Q: What does binary-encounter-Bethe (BEB) theory on Hartree-Fock orbitals with an ωB97M-V threshold give for gaseous MoCp(NH2) (name: amido(cyclopentadienyl)molybdenum) (remark: not checked against measurements; Hartree-Fock's electronic state may differ from DFT's)?
A: The total electron-impact ionization cross section at 50 eV is 18.5 Å², the total electron-impact ionization cross section at 70 eV is 19.4 Å², the total electron-impact ionization cross section at 100 eV is 18.8 Å², the total electron-impact ionization cross section at 200 eV is 14.9 Å², the total electron-impact ionization cross section at 500 eV is 8.72 Å² and the total electron-impact ionization cross section at 1000 eV is 5.29 Å².

Q: What does RPBE give for the C54 TiSi2(001) / about 5 Å of melt-quenched TiN / C54 TiSi2(001) junction (the lowest in energy of 3 small samples, listed from the bottom up, close-packed rows parallel, with a the shortest axis and c the longest) (remark: the same calculation in r2SCAN missed its lab check; a learned potential made the glass; the film has reacted with the leads; the parted faces rebuild)?
A: The relaxed separation work at the cut weakest under rigid separation is 2.67 J m⁻².

Task: estimate the rev-vdW-DF2 result for the elementary step Ir(CH3C(CH2)CH3)F5* → IrF5* + CH3C(CH2)CH3* over Al–Ir-terminated IrAl(110) (remark: this method puts whole depositions too far uphill).
Answer: reaction energy with each species adsorbed separately -0.84 eV

Q: What does DFT-r2SCAN give for the Mg_Al-V_N complex in wurtzite AlN (in the q = +2 charge state)?
A: The average Bader charge of 2 Al atoms 3.6 Å from the defect center is 2.40 e, the average Bader charge of 2 Al atoms 3.8 Å from the defect center is 2.40 e, the average Bader charge of 2 N atoms 4.0 Å from the defect center is -2.40 e and the Bader charge on a single N atom at 5.2 Å from the defect centre is -2.44 e.

Q: What does ωB97M-V//ωB97X-D3(BJ) give for the gas-phase dissociation SiH3(nPr) → SiH2(nPr) + H (remark: not checked against measurements)?
A: The bond dissociation energy at 0 K is 3.96 eV.

Q: What does r2SCAN-D4//ωB97X-D3(BJ) give for the gas-phase dissociative ionization e⁻ + Si(O)Me → SiMe⁺ + O + 2 e⁻ (remark: not checked against measurements)?
A: The thermochemical onset at 0 K is 13.49 eV.

Q: What does PBEsol + a wind-force scattering model give for the exchange of a host Al atom with a neighboring Al vacancy in Cu2Al3 (space group P-3m1, No. 164) (Al(2d) → equivalent Al(2d), d = 2.8 Å, jump vector (0.33, 0.67, 0.3) in units of a, b, c) (remark: the same calculation in r2SCAN missed its lab check)?
A: The electron-wind coefficient K = Z*_wind ρ for current along the jump (negative for a push along the electron flow) is -66 μΩ·cm.

Task: estimate the optB88-vdW//rev-vdW-DF2 result for the dissociation of adsorbed SiH3CH3 into adsorbed CH3 and SiH3 on Si-terminated C49 TiSi2(021) (lattice parameters a < c < b) (remark: not checked against measurements).
Answer: reaction energy with each species adsorbed separately -1.02 eV

Q: What does HSE06-D3(BJ)//r2SCAN+rVV10 give for the reaction BH3(g) → BH2* + H* (dissociative adsorption) at the two atoms of one dimer (bare Si and bare Si) on clean Si(001)-2×1, strained by +3.0% in its plane (2.51 nm² cell) (remark: r2SCAN+rVV10 missed its lab check on barriers)?
A: The energy barrier measured from the adsorbed state is 0.09 eV, the relative energy of the transition state (zero = separated reactants) is -2.13 eV and the barrier for the reverse reaction is 0.01 eV.

Q: What does transition-state theory on optB88-vdW//r2SCAN+rVV10 give for the reaction RuO4 → RuO3* + O* at a full inhibitor layer of acetic acid (bound by AcOH → C2H3O2* + ½ H2; 7.6 per nm²) on bare Ru(0001) (1.57 nm² cell, gas at 10 Pa) (remark: not checked against measurements; each molecule is taken to wait as the bound ion; no saddle was found; the adsorbed precursor is ionized, so this holds only at about one per cell; the inhibitors move aside, over an unknown barrier; the product can fall back, so it assumes a further step that takes 1 s; the products lie above the transition state; with estimated vibrations)?
A: The lg(r_net / s⁻¹) per site, competing pathways excluded, T = 150 °C is -21.2, the lg(r_net / s⁻¹) per site, competing pathways excluded, T = 250 °C is -18.5 and the lg(r_net / s⁻¹) per site, competing pathways excluded, T = 350 °C is -17.6.

Q: What does r2SCAN-D4//PBE0-D3(BJ) give for the gas-phase reaction Ta(OEt)5 → Ta(OH)(OEt)4 + C2H4 (remark: not checked against measurements)?
A: The reaction enthalpy at 298 K is 69.1 kJ/mol.

Q: What does transition-state theory on HSE06-D3(BJ)//r2SCAN+rVV10 give for the reaction N-H* + MoO2(acac)2 → N-MoO2(acac)* + Hacac (MoO2(acac)2 = bis(acetylacetonato)dioxomolybdenum) at a full inhibitor layer of acetylacetone (enol) (bound by Hacac + NH2* → C5H7O2* + NH3; 3.4 per nm²), less one molecule per cell, on amorphous Si3N4 with 4.3 NH2 and 4.3 NH per nm² (1.16 nm² cell, gas at 10 Pa) (remark: not checked against measurements; crowded by its periodic images; its edge-sharing tetrahedra may be unusually reactive; one patch of a glass that a learned potential made; the slab has a lower form; with estimated vibrations)?
A: The lg(r_net / s⁻¹) per site, competing pathways excluded, T = 150 °C is -16.4, the lg(r_net / s⁻¹) per site, competing pathways excluded, T = 250 °C is -13.8 and the lg(r_net / s⁻¹) per site, competing pathways excluded, T = 350 °C is -12.1.

Q: What does ωB97M-V/SMD//B3LYP-D4 give for the third transition state in the aqueous cleavage of the Si-O bond of Si(OSi(OH)3)2F-OSi(OH)3 (a cluster model of SiO2) by acid hydrolysis with H3O⁺ (3 further explicit waters, etchant at 1 mol/L, associative path; at this point: Si-O breaks and H transfer)?
A: The Wiberg bond index (WBI) for the Si-O bond to the departing group is 0.37, the intrinsic atomic orbital partial charge on the central silicon atom is 1.97 e and the leaving O atom charge (IAO) is -0.85 e.

Task: estimate the DFT-PBEsol result for Ca-substituted polar orthorhombic HfO2 with Ca on 3.12% of cation sites and 1.56% of the O sites vacant to compensate it (in-plane cell vectors of the polar phase's (111) plane scaled by 0% biaxial strain, own orientation of lowest energy, one special quasi-random Hf31CaO63 cell) (remark: not checked against measurements).
Answer: energy referenced to the polar Pca21 film 0.0 meV per formula unit

Task: estimate the DFT-r2SCAN result for an In atom (with a share of the trapped electrons; neighbours O at 2.10, 2.19, 2.32, 2.34 and 2.47 Å; nearest metal In at 2.84 Å; 2.22 Å from the defect) at an O vacancy (charge 0; the missing O was bonded to 4 In; nearest metals In at 2.1 Å, In at 2.2 Å, In at 2.6 Å, In at 2.7 Å and Zn at 3.3 Å) in amorphous oxide of In and Zn in the atomic ratio 5:1 (remark: such values missed their lab check, which had only other elements; a learned potential made the glass; the structure isn't a minimum in HSE06).
Answer: nuclear quadrupole interaction constant C_Q(¹¹⁵In) -256 MHz and EFG asymmetry parameter η 0.86

Q: What does optB88-vdW//rev-vdW-DF2 give for CH3CHCH on Al/Ni-terminated NiAl(110) (remark: the same calculation in rev-vdW-DF2 missed its lab check)?
A: The E_form using CH4 gas and H2 gas as references is 2.81 eV.